Calculated properties

With LDA, we obtain for HfH2Se2(0 1 0) surface in C2/m, monoclinic (11.4-Å-thick slab) an E_vac − E_CBM of 5.00 eV.
With r2SCAN, we obtain for the (100) surface of Cu2GaAsSe4 in I-42m (14.2 Å film) an E_vac − E_CBM of 4.64 eV.
With r2SCAN, we obtain for the (11-20) surface of CdGeTeO6 in P312 (7.6 Å film) an E_vac − E_CBM of 6.21 eV.
With HSE12s, we obtain for a two-dimensional crystal of CoCl3 in R-3, rhombohedral (2-layer) an E_vac − E_CBM of 4.74 eV.
Calculations on ordered InP0.25As0.75(1 1 0) surface in Pmn2_1, orthorhombic (8.3-Å-thick slab) with r2SCAN yield an E_vac − E_CBM of 4.10 eV.
With HISS, we obtain for a two-dimensional crystal of PtS2Cl2 in C2/m, monoclinic (3-layer) an E_vac − E_CBM of 6.05 eV.
Calculations on the (001) surface of Ba2PdO3 in Immm (19.8 Å film) with r2SCAN yield an E_vac − E_CBM of 2.10 eV.
With r²SCAN+D3(BJ), we obtain for Na2LiPSe4(1 0 0) surface in I-4, tetragonal (3.6-Å-thick slab) an E_vac − E_CBM of 3.24 eV.
With PBEsol, we obtain for the (11-20) surface of CsKNa2Te2 in P-3m1 (10.7 Å film) an E_vac − E_CBM of 2.17 eV.
Calculations on Sc2InN3(0 0 1) surface in Cmcm, orthorhombic (4.5-Å-thick slab) with TASK yield an E_vac − E_CBM of 1.33 eV.
With rVV10, we obtain for a two-dimensional crystal of La2SnI2 in P-3m1, trigonal (1 monolayer) an E_vac − E_CBM of 4.30 eV.
Calculations on Ca2Ni3O8(1 1 0) surface in C2/m, monoclinic (10.0-Å-thick slab) with HSE06 yield an E_vac − E_CBM of 4.45 eV.
With optB88-vdW, we obtain for CsAuF6(11-20) surface in R-3, rhombohedral (8.0-Å-thick slab) an E_vac − E_CBM of 6.64 eV.
With r²SCAN+SOC, we obtain for Rb2LiCrI6(10-10) surface in P-3m1, trigonal (6.8-Å-thick slab) an E_vac − E_CBM of 4.08 eV.
With LDA, we obtain for KNa2P(1 1 0) surface in Fm-3m, cubic (7.6-Å-thick slab) an E_vac − E_CBM of 2.66 eV.
Calculations on Rb2LiAlF6(11-20) surface in P-3m1, trigonal (11.7-Å-thick slab) with HLE16 yield an E_vac − E_CBM of 1.82 eV.